When triclinic Na4VO4 (P-1) is calculated with r²SCAN+U, the enthalpy of formation is -2.05 eV per atom.
When trigonal Li2BaMnV2O8 (P-3) is calculated with r²SCAN+U, the pressure coefficient of the band gap dE_g/dP is -63.8 meV/GPa, the calculated slope of E_g versus the natural logarithm of volume is 5.34 eV, the calculated change in the smallest direct energy gap per unit volumetric strain is 5.38 eV, the volume dependence of the magnetic moment, ∂ln m/∂ln V is 0.06 and the bulk modulus B is 83.7 GPa.
When C6H22BiCl6N3O (P-1) is calculated with r²SCAN+rVV10, the occupation n_6p per Bi atom is 1.5, the occupied Bi 6p band center relative to the valence band maximum is -3.05 eV, the occupation n_2p per C atom is 3.0, the occupied C 2p band center relative to the valence band maximum is -4.96 eV, the occupation n_2p per O atom is 5.0 and the occupied O 2p band center relative to the valence band maximum is -3.93 eV.
We ran r2SCAN on Y3Ru3Zn8 (Immm) and found that its interband imaginary permittivity ε″ at 0.5 eV is 95, its interband imaginary permittivity ε″ at 0.75 eV is 72, its interband imaginary permittivity ε″ at 1 eV is 57, its interband imaginary permittivity ε″ at 1.25 eV is 43, its interband imaginary permittivity ε″ at 1.5 eV is 31 and its interband imaginary permittivity ε″ at 2 eV is 21.
We ran r²SCAN+U shifted to the HSE06 gap on orthorhombic Mg14ZnCrO16 (Pmmm) and found that its refractive index along the a axis at 589 nm is 1.85, its n_b(589 nm) is 1.74 and its index of refraction for c-polarized light (589 nm) is 1.74.
When orthorhombic RbSrInO3 (Cmcm) is calculated with r2SCAN, the absolute value of the nuclear quadrupole coupling constant of strontium is 20.3 MHz, the highest nuclear quadrupole resonance frequency of strontium is 3.35 MHz, the electric field gradient V_zz at In is -4.33 ×10²¹ V/m², the quadrupole asymmetry parameter for indium is 0.92, the absolute value of the nuclear quadrupole coupling constant of indium is 80.8 MHz and the highest nuclear quadrupole resonance frequency of indium is 12.5 MHz.
When tetragonal Ti2MnCo (P4/mmm) is calculated with r2SCAN, the interband imaginary permittivity ε″ at 3 eV is 25 and the interband imaginary permittivity ε″ at 5 eV is 11.
When monoclinic Co3Sn(PO4)4 (Pm) is calculated with r²SCAN+U, the B_0 is 61 GPa.
When tetragonal CrNi5Pd2 (I4/mmm) is calculated with r2SCAN, the occupation n_3d per Cr atom is 5.1, the centre of gravity of the occupied Cr 3d states with respect to the Fermi energy is -2.08 eV, the occupation n_3d per Ni atom is 8.8, the centre of gravity of the occupied Ni 3d states with respect to the Fermi energy is -2.00 eV, the occupation n_4d per Pd atom is 9.3 and the centre of gravity of the occupied Pd 4d states with respect to the Fermi energy is -3.23 eV.
We ran r2SCAN on trigonal FrK2Sc(PO4)2 (P-3m1) and found that its electric field gradient V_zz at Sc is 1.55 ×10²¹ V/m², its quadrupole asymmetry parameter for scandium is 0.00, its absolute value of the nuclear quadrupole coupling constant of scandium is 8.26 MHz, its highest nuclear quadrupole resonance frequency of scandium is 1.77 MHz, its electric field gradient V_zz at P is -2.49 ×10²¹ V/m² and its quadrupole asymmetry parameter for phosphorus is 0.00.
When Cs3Sn4Br12 (Im-3m) is calculated with r²SCAN+rVV10, the Sn 5s PDOS at E_F (states/eV/Sn atom) is 0.20, the Sn 5p PDOS at E_F (states/eV/Sn atom) is 0.084 and the Br 4p PDOS at E_F (states/eV/Br atom) is 0.095.
We ran r2SCAN on trigonal RaPtTeO6 (P312) and found that its calculated minimum direct energy gap is 2.62 eV and its calculated band gap in the presence of spin-orbit coupling is 2.43 eV.